First-principles data

Zr in place of one Mo atom 4.6 Å below the Mo/Si-terminated tetragonal MoSi2(110) surface; rev-vdW-DF2; h_Zr above the clean-surface top atomic plane: -4.51 Å; off-center displacement of Zr: 0.05 Å; nearest Zr–Si separation: 2.67 Å; nearest Zr–Mo separation: 3.22 Å; AIM atomic charge q_Zr: 1.12 e; Δr_max (host atoms): 0.12 Å
IrSi(011) slab with one Zr atom substituted at the Ir site 0.8 Å below its Si-terminated surface, axis convention b < a < c; rev-vdW-DF2; h_Zr above the clean-surface top atomic plane: -0.30 Å; off-center displacement of Zr: 0.55 Å; nearest Zr–Si separation: 2.62 Å; nearest Zr–Ir separation: 2.75 Å; AIM atomic charge q_Zr: 1.50 e; Δr_max (host atoms): 0.85 Å
Al-terminated Al₃Ti(110) slab with Zr substituted at one Al site 4.0 Å below the surface; rev-vdW-DF2; h_Zr above the clean-surface top atomic plane: -3.91 Å; off-center displacement of Zr: 0.05 Å; nearest Zr–Ti separation: 2.80 Å; nearest Zr–Al separation: 2.89 Å; AIM atomic charge q_Zr: 0.43 e; Δr_max (host atoms): 0.24 Å